Computed values

pyrite-type GeN2 in Pa-3 (+1% biaxial strain in the (001) plane) was studied in r²SCAN, where its strain energy equals 3.192 meV atom⁻¹ and its average in-plane normal stress (+ tensile, − compressive) equals 5.838 GPa.
Within PBEsol, Cs2SrMgBi2 in P-4m2 is found to have a lowest optical phonon frequency at Γ (imaginary shown as negative) of 39.44 1/cm.